First-principles data

According to r2SCAN, Pt2Zn2Ge [P-3m1] has a density of electronic states g(E) within roughly 0.2 eV on either side of the Fermi level of 0.333 states/eV per atom, a direction-averaged Drude plasma frequency of 6.353 eV, an in-plane Drude plasma frequency of 6.982 eV, a free-carrier plasma energy in the c direction of 4.858 eV, a ρ0λ averaged over transport directions of 10.89 10⁻¹⁶ Ω m² and a basal-plane ρλ of 9.497 10⁻¹⁶ Ω m². At the HSE06 level, W4Rh [R-3m] (fixed Nb4Rh cell) shows a density of electronic states g(E) within roughly 0.2 eV on either side of the Fermi level of 1.008 states/eV per atom.